Computed values

crystal & system & method & remark & result \\
\hline
GaN(0001), with three F for every four top Ga atoms, after replacing 2.9 N per nm² by 3 F each & reaction N(surface) + 3/2 F2(g) → 3 F(surface) + 1/2 N2(g), surface area of 1.05 nm² per cell & RPBE//r2SCAN+rVV10 & not checked against measurements; a rebuilt layer, which a real surface needn't reach; the polar slab has an unscreened field & mean energy change of the reaction on going from zero to this coverage -9.12 eV \\
initially bare Si(111), with adatoms and rest atoms (2×2), after adsorbing 0.7 HF per nm² & reaction HF(g) → HF(surface, split or whole), 1.53 nm² cell & r2SCAN+rVV10 & this method missed its lab check on metals; a rebuilt layer, which a real surface needn't reach & mean energy change of the reaction on going from zero to this coverage -3.22 eV \\
H-capped Ge(111) (H:Ge = 1:1 in the top layer) carrying 0.8 adsorbed O per nm² & reaction H2O(g) → O(surface) + H2(g), surface area of 1.25 nm² per cell & HSE06//r2SCAN+rVV10 & r2SCAN+rVV10 missed its lab check on metals & mean energy change of the reaction on going from zero to this coverage 0.17 eV \\
initially bare α-quartz SiO2(0001), closed by siloxane bridges, after replacing 0.7 O per nm² by S & reaction O(surface) + 1/2 S2(g) → S(surface) + 1/2 O2(g), 1.44 nm² cell & rev-vdW-DF2//r2SCAN+rVV10 & not checked against measurements & mean energy change of the reaction on going from zero to this coverage 3.22 eV \\
initially clean amorphous Al$_2$O$_3$ with 7.2 O atoms per nm² each replaced by 2 F & reaction O(surface) + 2 HF(g) → 2 F(surface) + H2O(g), surface area of 1.11 nm² per cell & RPBE//r2SCAN+rVV10 & not checked against measurements; a rebuilt layer, which a real surface needn't reach; one patch of a glass that a learned potential made; the slab may be too thin & mean differential reaction energy over the coverage step from 5.4 per nm² to this coverage -0.73 eV \\
4H-SiC(0001), with one H on each top Si atom, after replacing 12.2 H per nm² by Br & reaction H(surface) + HBr(g) → Br(surface) + H2(g), 0.98 nm² cell & RPBE//r2SCAN+rVV10 & r2SCAN+rVV10 missed its lab check on metals; a rebuilt layer, which a real surface needn't reach; on the hexagonally stacked one of this polytype's two terraces & mean energy change of the reaction on going from zero to this coverage 0.68 eV; mean differential reaction energy over the coverage step from 9.2 per nm² to this coverage 2.17 eV \\
W(110) + 0.5 ML O (2×1, 3-fold hollow) + 14.2 Cl(ads) per nm² & reaction HCl(g) → Cl(surface) + 1/2 H2(g), surface area of 1.13 nm² per cell & r2SCAN+rVV10 & this method missed its lab check; a rebuilt layer, which a real surface needn't reach & mean energy change of the reaction on going from zero to this coverage -0.62 eV \\
initially unpassivated rhodium (111) surface with sulfur adsorbed to an areal density of 8.0 atoms/nm² & reaction 1/2 S2(g) → S(surface), surface area of 0.75 nm² per cell & RPBE//r2SCAN+rVV10 & r2SCAN+rVV10 missed its lab check; r2SCAN+rVV10's magnetism here may be an artefact & mean energy change of the reaction on going from zero to this coverage -1.93 eV; mean differential reaction energy over the coverage step from 5.4 per nm² to this coverage -0.88 eV \\
initially bare α-MoO3(010), after adsorbing 5.4 HF per nm² & reaction HF(g) → HF(surface, split or whole), 1.29 nm² cell & rev-vdW-DF2//r2SCAN+rVV10 & not checked against measurements; a rebuilt layer, which a real surface needn't reach; the slab may be too thin & mean energy change of the reaction on going from zero to this coverage -0.49 eV; mean differential reaction energy over the coverage step from 3.1 per nm² to this coverage -0.66 eV \\
initially bare Nb(110), after adsorbing 13.0 S per nm² & reaction H2S(g) → S(surface) + H2(g), 0.92 nm² cell & r2SCAN+rVV10 & this method missed its lab check; a rebuilt layer, which a real surface needn't reach & mean energy change of the reaction on going from zero to this coverage -2.73 eV \\
initially unpassivated palladium (111) surface with chlorine adsorbed to an areal density of 1.3 atoms/nm² & reaction Cl(g) → Cl(surface), surface area of 0.79 nm² per cell & RPBE//r2SCAN+rVV10 & r2SCAN+rVV10 missed its lab check; its electronic state is in doubt; r2SCAN+rVV10's magnetism here may be an artefact & mean energy change of the reaction on going from zero to this coverage -2.60 eV \\
rearranged form of bare C54-TiSi$_2$(001), after adsorbing 11.5 O per nm² & reaction 1/2 O2(g) → O(surface), surface area of 1.57 nm² per cell & r2SCAN+rVV10 & not checked against measurements; a rebuilt layer, which a real surface needn't reach; r2SCAN+rVV10's magnetism here may be an artefact & mean energy change of the reaction on going from zero to this coverage -4.21 eV; mean differential reaction energy over the coverage step from 7.7 per nm² to this coverage -4.18 eV \\
bare SrO-terminated tetragonal SrTiO$_3$(001) after adsorption of 5.0 HBr per nm² & reaction HBr(g) → HBr(surface, split or whole), surface area of 1.21 nm² per cell & HSE06//r2SCAN+rVV10 & not checked against measurements; a rebuilt layer, which a real surface needn't reach & mean energy change of the reaction on going from zero to this coverage -2.11 eV; mean differential reaction energy over the coverage step from 2.5 per nm² to this coverage -1.80 eV \\
monolayer MoS2, after adsorbing 1.4 H per nm² & reaction 1/2 H2(g) → H(surface), 1.40 nm² cell & r2SCAN+rVV10 & not checked against measurements & mean energy change of the reaction on going from zero to this coverage 1.30 eV \\
initially unpassivated aluminum (100) surface with iodine adsorbed to an areal density of 0.8 atoms/nm² & reaction HI(g) → I(surface) + 1/2 H2(g), surface area of 1.27 nm² per cell & r2SCAN+rVV10 & this method missed its lab check & mean energy change of the reaction on going from zero to this coverage -1.38 eV \\
F-substituted rutile GeO$_2$(110) (initially bare, 3.7 O/nm² replaced, 2 F per O) & reaction O(surface) + 2 HF(g) → 2 F(surface) + H2O(g), surface area of 1.07 nm² per cell & HSE06//r2SCAN+rVV10 & not checked against measurements; sensitive to the slab's thickness & mean energy change of the reaction on going from zero to this coverage -1.15 eV; mean differential reaction energy over the coverage step from 2.8 per nm² to this coverage -0.70 eV \\
initially bare diamond(100), with symmetric dimers (2×1), after adsorbing 7.9 O per nm² & reaction H2O(g) → O(surface) + H2(g), 1.01 nm² cell & HSE06//r2SCAN+rVV10 & r2SCAN+rVV10 missed its lab check on metals; a rebuilt layer, which a real surface needn't reach; r2SCAN+rVV10's magnetism here may be an artefact & mean energy change of the reaction on going from zero to this coverage -0.19 eV \\
hydroxylated (111) surface of MgO bearing 13.1 bridging OH groups per nm², following replacement of 6.6 of these groups per nm² with bromine & reaction OH(surface) + 1/2 Br2(g) → Br(surface) + 1/2 O2(g) + 1/2 H2(g), surface area of 0.92 nm² per cell & HSE06//r2SCAN+rVV10 & not checked against measurements; a rebuilt layer, which a real surface needn't reach & mean energy change of the reaction on going from zero to this coverage 2.32 eV \\
O-covered ZrN(100) at a coverage of 9.5 O atoms/nm², starting from the clean surface & reaction 1/2 O2(g) → O(surface), surface area of 0.84 nm² per cell & rev-vdW-DF2//r2SCAN+rVV10 & not checked against measurements; a rebuilt layer, which a real surface needn't reach; the slab may be too thin & mean energy change of the reaction on going from zero to this coverage -3.85 eV; mean differential reaction energy over the coverage step from 7.2 per nm² to this coverage -3.45 eV \\
initially bare Ru(10-10), after adsorbing 1.1 Br per nm² & reaction HBr(g) → Br(surface) + 1/2 H2(g), 0.92 nm² cell & rev-vdW-DF2//r2SCAN+rVV10 & r2SCAN+rVV10 missed its lab check; r2SCAN+rVV10's magnetism here may be an artefact & mean energy change of the reaction on going from zero to this coverage -2.06 eV \\
initially unpassivated silver (111) surface with fluorine adsorbed to an areal density of 13.9 atoms/nm² & reaction HF(g) → F(surface) + 1/2 H2(g), surface area of 0.86 nm² per cell & rev-vdW-DF2//r2SCAN+rVV10 & r2SCAN+rVV10 missed its lab check; a rebuilt layer, which a real surface needn't reach & mean energy change of the reaction on going from zero to this coverage 0.50 eV \\
restructured amorphous Si$_3$N$_4$ surface with F and NH, at a HF coverage of 5.2 nm⁻² & reaction HF(g) → HF(surface, split or whole), surface area of 1.16 nm² per cell & rev-vdW-DF2//r2SCAN+rVV10 & not checked against measurements; a rebuilt layer, which a real surface needn't reach; its edge-sharing tetrahedra may be unusually reactive; one patch of a glass that a learned potential made & mean energy change of the reaction on going from zero to this coverage -1.83 eV; mean differential reaction energy over the coverage step from 3.4 per nm² to this coverage -1.08 eV \\
fluorinated anatase TiO$_2$(001) (4.7 nm⁻² terminal F) after O→F exchange of 4.7 O nm⁻², 2 F per O & reaction O(surface) + F2(g) → 2 F(surface) + 1/2 O2(g), surface area of 1.28 nm² per cell & rev-vdW-DF2//r2SCAN+rVV10 & not checked against measurements; a rebuilt layer, which a real surface needn't reach & mean energy change of the reaction on going from zero to this coverage -4.24 eV \\
hydroxylated rutile SnO2(110), with 4.7 terminal OH and 4.7 bridging OH per nm², after replacing 7.0 OH per nm² by Br & reaction OH(surface) + HBr(g) → Br(surface) + H2O(g), 1.29 nm² cell & RPBE//r2SCAN+rVV10 & not checked against measurements; sensitive to the slab's thickness & mean energy change of the reaction on going from zero to this coverage 0.01 eV; mean differential reaction energy over the coverage step from 4.7 per nm² to this coverage 0.32 eV \\
initially unpassivated gold (100) surface with fluorine adsorbed to an areal density of 8.9 atoms/nm² & reaction HF(g) → F(surface) + 1/2 H2(g), surface area of 1.34 nm² per cell & RPBE//r2SCAN+rVV10 & r2SCAN+rVV10 missed its lab check; a rebuilt layer, which a real surface needn't reach & mean energy change of the reaction on going from zero to this coverage 1.20 eV \\
initially bare NiSi(010), in the setting Pnma, whose b is the shortest axis, after adsorbing 7.1 O per nm² & reaction H2O(g) → O(surface) + H2(g), 1.13 nm² cell & RPBE//r2SCAN+rVV10 & not checked against measurements; a rebuilt layer, which a real surface needn't reach; the starting surface has a lower form & mean energy change of the reaction on going from zero to this coverage -0.96 eV \\